Computed values

Compound  Space group  Case  Method  Remark  Result
H1 Li1 Se1  P1̄  at the lattice parameters of InHSe  r2SCAN+D3(BJ)  -  calculated smallest direct gap 1.844 eV
HfSnS4  Cmmm  -  HSE06 hybrid DFT  doubtful  calculated band gap 0.30 eV
MoPt2-type WPt₂  -  -  HSE06 hybrid DFT  -  density of states within about 0.2 eV of the Fermi level 0.431 states/eV per atom; mean Fermi velocity 6.840 10⁵ m/s
wurtzite BeO  -  (101̄0) plane strained biaxially by +2%  rMS-RPBEl  -  energy relative to the unstrained cell 7.808 meV/atom; mean in-plane stress, positive in tension 8.938 GPa
Ag2 Hg1 Si1 Te4  I4̄2m  -  PBE0  -  calculated smallest direct gap 1.218 eV
Be1 S1  P4/nmm  at the lattice parameters of BeSe  HSE06+D3(BJ)  -  calculated smallest direct gap 4.730 eV
Li2 Si1 Sr1 Te4  I4̄2m  -  DFT-LDA  -  calculated band gap 0.57 eV
Ti2VZn  P4/mmm  -  AM05  -  density of states within about 0.2 eV of the Fermi level 1.441 states/eV per atom; mean Fermi velocity 2.417 10⁵ m/s
Au2 Ge1 Hg1 S2 Se2  C2  -  DFT (PBEsol)  -  electron effective mass 0.29 electron masses
Al4O4I3Br  Cm  on the lattice of Sc4O4I3Br  rVV10  without LO-TO splitting  highest zone-center phonon 693 cm⁻¹
Ag1 F6 Ga1 Rb2  P3̄m1  -  r2SCAN+SOC  -  volume 18.8 Å³ per atom
Pd2B  C2/m  on the lattice of Ni2B  r2SCAN meta-GGA  -  mean distance to the nearest neighbour 1.955 Å; mean distance from the Pd site to its first shell of neighbours 2.368 Å